Simulation summary

crystal  space group  method  absorptive part of the interband relative permittivity at 3 eV  absorptive part of the interband relative permittivity at 5 eV
Th$_{2}$GeSe  R-3m, no. 166  r2SCAN+rVV10  10  7.2